Simulation summary

CaH₂ZnSiO₅ (Cc, monoclinic), neutral O self-interstitial, 40-atom supercell, referenced to the pure elements
functional: DFT-HSE06
E_f: 1.59 eV